Na₄Zn₃V₃O₁₂Cl (P-43n) (wavelength: 1064) was studied in crystal optics for second-harmonic generation (r²SCAN's bands, shifted to HSE06's gap), where its double refraction for 1064 nm light equals 0.000.